Q: What does HSE06-D3(BJ)//r2SCAN+rVV10 give for the reaction O-H* + Mo(NMe2)4 → O-Mo(NMe2)3* + HNMe2 (Mo(NMe2)4 = tetrakis(dimethylamido)molybdenum) at a full inhibitor layer of (dimethylamino)trimethylsilane (bound by SiMe3(NMe2) + H* → SiC3H9* + C2H7N; 2.8 per nm²), less one molecule per cell, on amorphous SiO2 with 4.1×10¹⁴ OH/cm² (1.45 nm² cell) (remark: not checked against measurements; from a constrained structure, not a true saddle; its electronic state is in doubt; one patch of a glass that a learned potential made; the slab has a lower form)?
A: The transition-state energy relative to the separated reactants is 0.32 eV and the activation barrier relative to the adsorbed state is 1.09 eV.

Q: What does optB88-vdW//r2SCAN+rVV10 give for the reaction Ru(EtCp)2 → C14H17Ru* + H* (by C-H scission; Ru(EtCp)2 = bis(ethylcyclopentadienyl)ruthenium) at a full inhibitor layer of trimethylamine (bound by NMe3 → C3H8N* + ½ H2; 3.2 per nm²) on clean Ru(0001) (1.57 nm² cell) (remark: not checked against measurements; an unconfirmed saddle)?
A: The transition-state energy relative to the separated reactants is 0.48 eV, the activation barrier relative to the adsorbed state is 1.43 eV and the ΔE‡ shift of the TS level by the inhibitor (inhibited − uninhibited, best site on each) is 2.16 eV.